Simulation summary

Within PBEsol on HSE06 geometries, the ($\mathrm{Cl_{O}}$ + $\mathrm{Sc_{Zr}}$) complex in monoclinic zirconia (charge -1, spin 1/2, on the O site with 3 Zr at a mean 2.09 Å, about C1 symmetry, nucleus: Zr with 7 O at 2.05 to 2.30 Å, 5.6 Å from the atom with the most spin) (remark: not checked against measurements) is found to have a quadrupole coupling eQVzz/h of ⁹¹Zr of -25.1 MHz.

Within PBEsol on HSE06 geometries, the ($\mathrm{Sc_{Hf}}$ + $\mathrm{v_{O}}$) complex in ordered Hf$_{0.5}$Zr$_{0.5}$O$_2$ (Pc, monoclinic) (polar orthorhombic phase, Hf and Zr in alternate (001) planes, charge +2, spin 1/2, on the O site with 2 Hf and 1 Zr at a mean 2.11 Å, about C1 symmetry, nucleus: Zr with 7 O at 2.09 to 2.22 Å, 2.17 Å from the atom with the most spin) is found to have a quadrupole coupling eQVzz/h of ⁹¹Zr of 11.5 MHz and a net spin on the atom (in its Voronoi cell) of -0.010 electrons.

The ($\mathrm{Ti_{Al}}$ + $\mathrm{Zr_{Al}}$) complex in w-aluminum nitride (charge +1, spin 1/2, about Cs symmetry, nucleus: Zr with 5 N at 2.03 to 2.87 Å, part of the defect, 3.12 Å from the atom with the most spin) was studied in DD-PBE0 on HSE06 geometries (remark: not checked against measurements), where its quadrupole coupling eQVzz/h of ⁹¹Zr equals -21.2 MHz.

Within r2SCAN on HSE06 geometries, the ($\mathrm{Zr_{Y}}$ + $\mathrm{v_{Y}}$) complex in cubic yttrium oxide (Ia$\bar{3}$, cubic) (charge -1, spin 1/2, on the Y site with 6 O at a mean 2.28 Å and the Y site with 6 O at a mean 2.28 Å, about C1 symmetry, nucleus: Zr with 6 O at 1.98 to 2.28 Å, part of the defect, 5.71 Å from the atom with the most spin) (remark: this charge is never the stable one) is found to have a quadrupole coupling eQVzz/h of ⁹¹Zr of -33.7 MHz and a net spin on the atom (in its Voronoi cell) of 0.000 electrons.